Calculated properties

Task: estimate the HSE06 hybrid DFT result for Y3Ga3In2N8 (space group P2/m).
Answer: average Ga-site bond length (6 nearest neighbors) 2.322 Å